At the r2SCAN with HSE06 band edges level, $\mathrm{Ta_{Al}}$ in alumotantite (AlTaO$_4$) (remark: further charges may be stable) shows a (0/2-) CTL above the VBM of 4.61 eV and a (0/2-) CTL below the CBM of 0.35 eV. According to HSE06, $\mathrm{v_{Hf}}$ in α-NaFeO2-type SrHfN$_2$ (remark: further charges may be stable) has a (4+/2+) CTL above the VBM of 0.43 eV and a (4+/2+) CTL below the CBM of 0.76 eV. According to HSE06, Se vacancy in SiAs4Se8 (F-43m) (site 16e at 0.62 0.62 0.62) (remark: further charges may be stable) has a (2+/0) CTL above the VBM of 0.38 eV and a (2+/0) CTL below the CBM of 0.65 eV. According to r2SCAN with HSE06 band edges, Nb on Hf's site in Hf7TiO16 (P1) (site 1a at 0.48 0.48 0.5) (remark: further charges may be stable) has a (+/0) CTL above the VBM of 3.96 eV and a (+/0) CTL below the CBM of 0.79 eV. At the HSE06 level, As vacancy in MgBeSn2As4 (I-4) shows a (+/0) CTL above the VBM of 0.21 eV, a (+/0) CTL below the CBM of 1.06 eV, a (0/-) CTL above the VBM of 0.52 eV and a (0/-) CTL below the CBM of 0.75 eV. At the HSE06 level, $\mathrm{Al_{i}}$ in cubic Li$_3$AlN$_2$ (Ia$\bar{3}$) (remark: further charges may be stable) shows a (3+/2+) CTL above the VBM of 3.25 eV, a (3+/2+) CTL below the CBM of 0.90 eV, a (2+/+) CTL above the VBM of 3.61 eV and a (2+/+) CTL below the CBM of 0.54 eV. At the r2SCAN with HSE06 band edges level, $\mathrm{Mn_{Sr}}$ in monoclinic Sr$_3$B$_2$S$_6$ (C2/c) (Wyckoff site 8f, x = 0.16, y = 0.49, z = 0.59) shows a (+/0) CTL above the VBM of 0.52 eV and a (+/0) CTL below the CBM of 2.79 eV. According to DD-RSH-CAM, $\mathrm{v_{Se}}$ in chalcopyrite CuBSe$_2$ (remark: further charges may be stable) has a (2+/0) CTL above the VBM of 0.53 eV, a (2+/0) CTL below the CBM of 2.12 eV, a (0/-) CTL above the VBM of 1.11 eV, a (0/-) CTL below the CBM of 1.55 eV, a (-/2-) CTL above the VBM of 1.75 eV and a (-/2-) CTL below the CBM of 0.91 eV. At the HSE06 level, interstitial Cl in amorphous LaAlO3 (mean over sites) (remark: this method failed its lab check; a learned potential made the glass) shows a (0/-) CTL above the VBM of 1.06 eV and a (0/-) CTL below the CBM of 4.21 eV. According to DD-RSH-CAM, V on In's site in Ba3InSe4Br (I4/mcm) has a (2+/+) CTL above the VBM of 0.11 eV, a (2+/+) CTL below the CBM of 3.62 eV, a (+/0) CTL above the VBM of 0.56 eV and a (0/-) CTL below the CBM of 1.21 eV. At the r2SCAN+rVV10 with HSE06 band edges level, $\mathrm{Nb_{Ti}}$ in monoclinic Pb$_2$Ti$_3$O$_8$ (C2/m) (4h site at (0, 0.26, 0.5)) shows a (+/0) CTL above the VBM of 2.28 eV and a (+/0) CTL below the CBM of 0.53 eV. According to HSE06, $\mathrm{v_{B}}$ in orthorhombic MgB$_2$C$_2$ (Cmce) (Wyckoff site 8f, x = 0, y = 0.09, z = 0.22) (remark: further charges may be stable) has a (2-/3-) CTL above the VBM of 1.68 eV and a (2-/3-) CTL below the CBM of 0.22 eV. At the r2SCAN with HSE06 band edges level, $\mathrm{v_{La}}$ in monoclinic La$_4$Al$_2$O$_9$ (P2$_1$/c) (atomic position 4e: 0.17, 0.63, 0.57) (remark: further charges may be stable) shows a (3+/2+) CTL above the VBM of 0.47 eV and a (3+/2+) CTL below the CBM of 5.24 eV. According to r2SCAN+rVV10 with HSE06 band edges, Se vacancy in As2TeSe2 (C2/m) (site 4i at 0.14 0 0.97) (remark: further charges may be stable) has a (2+/0) CTL above the VBM of 0.45 eV and a (2+/0) CTL below the CBM of 0.55 eV. According to DD-RSH-CAM, $\mathrm{H_{i}}$ in monoclinic Ca$_2$Sb$_2$S$_5$ (P2$_1$/c) has a (+/-) CTL above the VBM of 1.48 eV and a (+/-) CTL below the CBM of 0.91 eV. At the r2SCAN with HSE06 band edges level, $\mathrm{Nb_{i}}$ in monoclinic AlNbO$_4$ shows a (2+/+) CTL above the VBM of 3.81 eV, a (2+/+) CTL below the CBM of 1.31 eV, a (+/0) CTL above the VBM of 4.30 eV, a (+/0) CTL below the CBM of 0.82 eV, a (0/-) CTL above the VBM of 4.72 eV and a (0/-) CTL below the CBM of 0.39 eV. At the r2SCAN with HSE06 band edges level, Nb vacancy in Li4TaNb3O12 (R3) (site 3a at 0 0 0.86) shows a (3+/2+) CTL above the VBM of 0.06 eV. At the DD-RSH-CAM level, $\mathrm{O_{F}}$ in orthorhombic PdF$_4$ (Fdd2) (site multiplicity 16, Wyckoff letter b, coordinates 0.11, 0.09, 0.26) shows a (0/-) CTL above the VBM of 4.56 eV and a (0/-) CTL below the CBM of 0.96 eV. According to r2SCAN with HSE06 band edges, $\mathrm{Gd_{Hf}}$ in o-HfO$_2$ (Pca2$_1$) (remark: 4f levels left out) has a (0/-) CTL above the VBM of 0.85 eV and a (0/-) CTL below the CBM of 5.23 eV. At the HSE06 level, O on F's site in CaMg(AsO4)F (C2/c) shows a (3+/2+) CTL above the VBM of 0.17 eV, a (3+/2+) CTL below the CBM of 6.15 eV, a (0/-) CTL above the VBM of 3.27 eV and a (0/-) CTL below the CBM of 3.05 eV. At the r2SCAN+rVV10 with HSE06 band edges level, $\mathrm{Mn_{Al}}$ in monoclinic K$_3$Al$_2$As$_3$ (P2$_1$/m) shows a (0/-) CTL above the VBM of 0.64 eV and a (0/-) CTL below the CBM of 1.45 eV. At the DD-RSH-CAM level, $\mathrm{v_{S}}$ in rhombohedral RbPt$_2$S$_3$ (R$\bar{3}$m) shows a (2+/+) CTL above the VBM of 0.23 eV. At the HSE06 level, $\mathrm{v_{Mg}}$ in LiNbO3-type MgSnO$_3$ (remark: further charges may be stable) shows a (0/-) CTL above the VBM of 1.55 eV and a (0/-) CTL below the CBM of 2.60 eV. At the r2SCAN with HSE06 band edges level, Cl on O's site in LiNb3O8 (Cmcm) (site 4c at 0 0.92 0.25) (remark: further charges may be stable) shows a (+/0) CTL above the VBM of 4.04 eV and a (+/0) CTL below the CBM of 0.11 eV. At the r2SCAN with HSE06 band edges level, $\mathrm{Cr_{Al}}$ in hexagonal SrAl$_2$O$_4$ (P6$_3$) (crystallographic site 6c, frac. coords. [0.02, 0.34, 0.31]) shows a (3+/2+) CTL above the VBM of 0.45 eV. According to DD-RSH-CAM, Cr on Ga's site in BiGaTeO6 (P312) has a (+/0) CTL above the VBM of 0.27 eV. At the r2SCAN+rVV10 with HSE06 band edges level, $\mathrm{O_{i}}$ in cubic K$_3$OI (Pm$\bar{3}$m) (remark: further charges may be stable) shows a (0/2-) CTL above the VBM of 2.08 eV and a (0/2-) CTL below the CBM of 0.29 eV. At the DD-RSH-CAM level, $\mathrm{v_{O}}$ in α-BaSn(PO$_4$)$_2$ (4i Wyckoff site with reduced coordinates (0.31, 0, 0.88)) (remark: further charges may be stable) shows a (2+/0) CTL above the VBM of 4.64 eV and a (2+/0) CTL below the CBM of 3.87 eV. According to HSE06, interstitial B in calcite-type InBO3 (R-3c) (remark: further charges may be stable) has a (3+/+) CTL above the VBM of 2.58 eV and a (3+/+) CTL below the CBM of 2.12 eV. According to DD-RSH-CAM, $\mathrm{Nb_{Zr}}$ in rhombohedral Cu$_4$Zr$_7$S$_{16}$ (R3m) (site multiplicity 9, Wyckoff letter b, coordinates 0.16, 0.84, 0.39) has a (+/0) CTL above the VBM of 0.86 eV, a (+/0) CTL below the CBM of 0.46 eV, a (0/-) CTL above the VBM of 1.28 eV and a (0/-) CTL below the CBM of 0.05 eV. According to DD-RSH-CAM, C on Sb's site in SrLaSbTe (R3m) (remark: further charges may be stable) has a (0/-) CTL above the VBM of 0.23 eV and a (0/-) CTL below the CBM of 0.69 eV. At the HSE06 level, $\mathrm{Cu_{Zr}}$ in orthorhombic KCuZrSe$_3$ (Cmcm) (remark: further charges may be stable) shows a (2-/3-) CTL above the VBM of 0.34 eV and a (2-/3-) CTL below the CBM of 0.68 eV.